| formula | symmetry | system | method | calculated band gap [eV] |
|---|---|---|---|---|
| SnSi4Ge5 | I-4m2 | +1.5% biaxial strain in the (001) plane | DFT-HSE06 | 0.8 |
| ordered Hf0.5Zr0.5O2 | I41/a | - | WC | 4.2 |